Calculated properties

## Mn2NbTe3 in P21/m
r2SCAN+rVV10 results
NN Mn–Te separation: 2.65 Å
NN Mn–Nb separation: 2.68 Å

## C12H16N2 in P21/c
r2SCAN+rVV10 results
NN C–H separation: 1.08 Å
NN C–N separation: 1.15 Å
shortest C–C distance: 1.46 Å

## GaBO3 in Pnma
DFT (r2SCAN) results
NN B–O separation: 1.37 Å
NN Ga–O separation: 1.96 Å

## LaAuSn in P-6m2
DFT (r2SCAN) results
NN Au–Sn separation: 2.72 Å
NN La–Au separation: 3.43 Å

## Hf3TeCl7 in Cm
r2SCAN+rVV10 results
NN Hf–Cl separation: 2.49 Å
NN Hf–Te separation: 2.75 Å

## NaCr(CO3)2 in R-3
r2SCAN+U results
NN C–O separation: 1.28 Å
NN Cr–O separation: 1.99 Å
NN Na–O separation: 2.38 Å

## Ni4GaGe3 in Pmc21
DFT (r2SCAN) results
NN Ni–Ge separation: 2.37 Å
NN Ni–Ga separation: 2.45 Å

## FeSnF6 in C2/m
r2SCAN+U results
NN Sn–F separation: 1.96 Å
NN Fe–F separation: 2.01 Å

## KNa6Au4 in P-6m2
DFT (r2SCAN) results
shortest Au–Au distance: 2.87 Å
NN Na–Au separation: 2.90 Å
NN K–Na separation: 3.73 Å

## HfZrMoZn in P4mm
DFT (r2SCAN) results
NN Hf–Mo separation: 2.84 Å
NN Zr–Mo separation: 2.86 Å
NN Hf–Zn separation: 2.90 Å

## ZrMn2Pd8 in C2/m
DFT (r2SCAN) results
NN Mn–Pd separation: 2.66 Å
NN Zr–Pd separation: 2.75 Å

## Sr3P2 in P-3m1
r2SCAN+rVV10 results
NN Sr–P separation: 3.01 Å

## ZrW5Mo6 in Immm
DFT (r2SCAN) results
NN W–Mo separation: 2.69 Å
NN Zr–Mo separation: 2.78 Å

## VB4O7 in Cmcm
r2SCAN+U results
NN B–O separation: 1.44 Å
NN V–O separation: 2.08 Å

## Ca2Ni7GaP3 in I-4m2
DFT (r2SCAN) results
NN Ni–P separation: 2.18 Å
NN Ni–Ga separation: 2.46 Å
shortest Ni–Ni distance: 2.46 Å
NN Ca–P separation: 2.88 Å

## Ca3MgZn3 in C2/m
DFT (r2SCAN) results
shortest Zn–Zn distance: 2.52 Å
NN Mg–Zn separation: 2.74 Å
NN Ca–Zn separation: 3.14 Å

## Li8ThO6 in R-3
DFT (r2SCAN) results
NN Li–O separation: 1.89 Å
NN Th–O separation: 2.32 Å

## CoNiGa2 in P4/mmm
DFT (r2SCAN) results
NN Co–Ga separation: 2.49 Å
NN Ni–Ga separation: 2.49 Å

## Ca2RuAuN in P4/mmm
DFT (r2SCAN) results
NN Ru–N separation: 1.88 Å
NN Ca–N separation: 2.51 Å
NN Ca–Au separation: 3.13 Å

## K3Tl3ZnF8 in R-3m
DFT (r2SCAN) results
NN Zn–F separation: 2.07 Å
NN K–F separation: 2.59 Å
NN Tl–F separation: 2.73 Å

## Ca2YGa8 in Immm
DFT (r2SCAN) results
shortest Ga–Ga distance: 2.40 Å
NN Y–Ga separation: 3.19 Å
NN Ca–Ga separation: 3.23 Å

## MgCo2 in P63/mmc
DFT (r2SCAN) results
shortest Co–Co distance: 2.35 Å
NN Mg–Co separation: 2.81 Å

## Sc3Ni4Ge2Si2 in Immm
DFT (r2SCAN) results
NN Ni–Si separation: 2.30 Å
NN Ni–Ge separation: 2.41 Å
NN Sc–Ge separation: 2.76 Å

## BaCuZn2F8 in P-1
DFT (r2SCAN) results
NN Cu–F separation: 1.90 Å
NN Zn–F separation: 1.91 Å
NN Ba–F separation: 2.63 Å